{"formula": "BaDy₂PdO₅", "sg": "P4/mbm, tetragonal", "case": "K dopant on a Ba site (KBa)", "xc": "r2SCAN with HSE06 band edges", "remark": "further charges may be stable", "no. of unpaired electrons for defect charge 0": 1, "no. of unpaired electrons for defect charge -1": 0.00}